With r2SCAN+rVV10, we obtain for an antiparallel bilayer of Bi2SeTe2 sliding from AbCaB CbAcB to AbCaB AcBaC stacking (stacking written from the bottom layer up, anion sites capitalized) (remark: not checked against measurements) a 2D elastic constant C11 of one layer of 66.6 N/m and a 2D elastic constant C12 of one layer of 16.4 N/m.

Calculations on the reaction In(CH3)3(g) → In(CH3)2* + CH3* (dissociative adsorption; In(CH3)2 goes to the Sb atom and CH3 to the In atom) at two bonded surface atoms (bare In and bare Sb) on clean InSb(110) (1.80 nm² cell) with HSE06-D3(BJ)//r2SCAN+rVV10 (remark: not checked against measurements) yield an adsorption energy before reaction (negative if bound) of -0.97 eV and a reaction energy (from the separated reactants to the product) of -1.59 eV.

Calculations on an O atom (bonded to 2 In and 2 Ga; 3.00 Å from the defect) at interstitial H (charge -1; as a hydroxyl; nearest metals In at 2.4 Å, Ga at 2.6 Å, In at 2.8 Å, Ga at 3.1 Å and Ga at 3.3 Å) in amorphous In-Ga oxide (In:Ga = 1:1) with DFT-r2SCAN (remark: not checked against measurements; a learned potential made the glass; metals trap two of the electrons, and in HSE06 such forms are almost never as stable as charge +1; without the cell's charged background, about 0.2 eV higher per unit of positive charge; with the core hole its sign may differ) yield an initial-state O 1s binding-energy shift (relative to its element's mean in the defect-free film) of -0.26 eV and an initial-state O 1s binding-energy shift (relative to the same atom without the defect) of 0.13 eV.

Calculations on an O vacancy near the interface of amorphous ZrO2 on amorphous Al2O3 (0.6 Å into the amorphous ZrO2 from interface 1, at a site bonded to 3 Zr) with DFT-r2SCAN (remark: one site in one model; the glass itself may hold the carrier; not converged with the cell's size; the same calculation in HSE06 missed its lab check) yield a transition level above valence band of amorphous ZrO2 (+1/0) of 3.28 eV.